formula	symmetry	system	theory	remark	result
WPt6Ga	P4/mmm	-	DFT-HSE06	-	computed band gap 0.00 eV
tetragonal TaNiF6	P4/mmm	P4/mmm ordering, 33% unlike pairs	DFT-HSE06	doubtful: it includes the strain energy of another functional's geometry	energy per atom referenced to the Fm-3m atomic arrangement 207.1 meV/atom
monoclinic C4H7BrINTe2	Cc	external pressure of 6 GPa	MS-B86bl	-	CBM effective mass 1.56 m0
trigonal MgCd2SSe2	P-3m1	-	PET-OMAD-S (machine-learned potential)	-	V/N 20.8 A^3/atom